DFT results

formula, space group, functional, result
MgNi2H5, Cmmm, DFT (r2SCAN), density ρ 4.36 g/cm^3; energy relative to competing phases 5 meV per atom; E_coh 2.98 eV/atom; D(E_F) 0.18 per eV per atom
K₃Os₂O₇, I4/mmm, DFT (r2SCAN), density ρ 6.36 g/cm^3; E_coh 4.72 eV/atom; D(E_F) 0.57 per eV per atom
Na₂VO₃, Pnma, r²SCAN+U, density ρ 3.30 g/cm^3; energy relative to competing phases 31 meV per atom
LuAlCl₆, C2, r²SCAN+rVV10, density ρ 3.43 g/cm^3; energy relative to competing phases 18 meV per atom; E_coh 4.25 eV/atom